Simulation summary

| Compound | Symmetry | Case | Functional | Remark | Result |
|---|---|---|---|---|---|
| GaHfPt2 | No. 194 | - | HISS | - | density of states within about 0.2 eV of the Fermi energy 0.266 states/eV per atom |
| TiNiSi | P4/nmm | on the lattice of ZrNiSi | HSE06 | - | density of states within about 0.2 eV of the Fermi energy 0.355 states/eV per atom |
| Ag3Ni | No. 221 | - | HSE12s | doubtful | density of states within about 0.2 eV of the Fermi energy 0.268 states/eV per atom; mean Fermi velocity ⟨vF⟩ 8.928 10⁵ m/s |
| PdTa3Zn2 | No. 123 | - | r2SCAN-L | - | density of states within about 0.2 eV of the Fermi energy 0.574 states/eV per atom |
| 1T-TiS2 | P-3m1 | +3.38% shear strain between [11-20] and [1-100] | rVV10 | - | density of states within about 0.2 eV of the Fermi energy 0.153 states/eV per atom; mean Fermi velocity ⟨vF⟩ 2.510 10⁵ m/s; strain energy per atom 3.669 meV atom⁻¹; shear stress σs 1.798 GPa |
| Cu4DyIn | No. 216 | - | WC | doubtful: differences from other cells or methods may come from unequal k-meshes, smearings or other settings | density of states within about 0.2 eV of the Fermi energy 2.978 states/eV per atom; spin polarisation in the vicinity of the Fermi level -96.24 % |
| PdTa | No. 129 | uniaxially strained by +1.6% along [100], zero transverse strain | SCAN | - | density of states within about 0.2 eV of the Fermi energy 0.504 states/eV per atom; mean Fermi velocity ⟨vF⟩ 4.904 10⁵ m/s; strain energy per atom 3.452 meV atom⁻¹; axial stress under uniaxial loading (tensile positive) 4.328 GPa |
| beta-CoGa | - | - | PBEsol | - | density of states within about 0.2 eV of the Fermi energy 0.703 states/eV per atom; mean Fermi velocity ⟨vF⟩ 2.539 10⁵ m/s |
| Hf4ZnGaC2 | P-6m2 | - | SOGGA11 | - | density of states within about 0.2 eV of the Fermi energy 0.457 states/eV per atom |
| PbTe3 | No. 123 | in the unit cell of SnTe3 | SCAN | doubtful: the k-mesh, or the interpolation on it, may be too coarse | density of states within about 0.2 eV of the Fermi energy 0.392 states/eV per atom; mean Fermi velocity ⟨vF⟩ 11.63 10⁵ m/s |
| Ta2S5 | Cmmm | - | SCAN+rVV10 | - | density of states within about 0.2 eV of the Fermi energy 0.497 states/eV per atom |
| TiNb2Mn | Immm | - | PBEsol | - | density of states within about 0.2 eV of the Fermi energy 0.878 states/eV per atom; mean Fermi velocity ⟨vF⟩ 3.756 10⁵ m/s; VRH shear modulus G 61.85 GPa; VRH-averaged elastic modulus E 166.8 GPa; Poisson's ratio νH in the Hill approximation 0.349; longitudinal sound velocity vl (polycrystalline) 5.832 km/s |
| CuSr2Zn | No. 160 | - | LDA | - | density of states within about 0.2 eV of the Fermi energy 0.661 states/eV per atom; mean Fermi velocity ⟨vF⟩ 5.064 10⁵ m/s |
| N2Ta3Ti | No. 156 | - | HSE06 | - | density of states within about 0.2 eV of the Fermi energy 0.341 states/eV per atom |
| IrV | No. 141 | - | r2SCAN+rVV10 | - | density of states within about 0.2 eV of the Fermi energy 0.876 states/eV per atom; mean Fermi velocity ⟨vF⟩ 3.285 10⁵ m/s |
| Fe2La | No. 227 | - | rVV10+U | - | density of states within about 0.2 eV of the Fermi energy 1.196 states/eV per atom; spin polarisation in the vicinity of the Fermi level -45.56 %; maximum local spin moment 2.107 μB |